DFT results

Formula & Space group & Method & Result \\
\hline
Mn₂Fe₂Co & #12 & RPBE & magnetization M 1.7 μ_B/atom \\
AgInAsI & #160 & PET-OMat-S+D3(BJ) (machine-learned potential) & cell volume per atom 31 Å^3/atom \\